Computed values

LDA against the same mixture relaxed again run on La5Ag2Sb (I4/mcm), compare: mixture finished: LDA decomposition energy (compound minus competing-phase mixture) = 31 meV per atom
LDA against the same mixture relaxed again run on Ga2AlSe3 (P-31m), compare: mixture finished: LDA decomposition energy (compound minus competing-phase mixture) = 49 meV per atom
LDA against the same mixture relaxed again run on Ca2HfO4 (Pmc21), compare: mixture finished: LDA decomposition energy (compound minus competing-phase mixture) = 58 meV per atom
LDA against the same mixture relaxed again run on V36Au12C25 (P31m), compare: mixture finished: LDA decomposition energy (compound minus competing-phase mixture) = -19 meV per atom
LDA against the same mixture relaxed again run on PdPtIn2 (Fm-3m), compare: mixture finished: LDA decomposition energy (compound minus competing-phase mixture) = 44 meV per atom
LDA against the same mixture relaxed again run on ordered CoGe0.5Si0.5 (P21), compare: mixture finished: LDA decomposition energy (compound minus competing-phase mixture) = 17 meV per atom
LDA against the same mixture relaxed again run on MgGeV2O8 (C2/m), compare: mixture finished: LDA decomposition energy (compound minus competing-phase mixture) = 11 meV per atom
LDA against the same mixture relaxed again run on BaMgIr (P4/nmm), compare: mixture finished: LDA decomposition energy (compound minus competing-phase mixture) = 31 meV per atom
LDA against the same mixture relaxed again run on Zn47Cr15Zr2N64 (Cm), compare: mixture finished: LDA decomposition energy (compound minus competing-phase mixture) = 22 meV per atom
LDA against the same mixture relaxed again run on CsBa11Th4Au24Zn8 (P6/mmm), compare: mixture finished: LDA decomposition energy (compound minus competing-phase mixture) = 13 meV per atom
LDA against the same mixture relaxed again run on Lu15In4HfN20 (R3m), compare: mixture finished: LDA decomposition energy (compound minus competing-phase mixture) = 36 meV per atom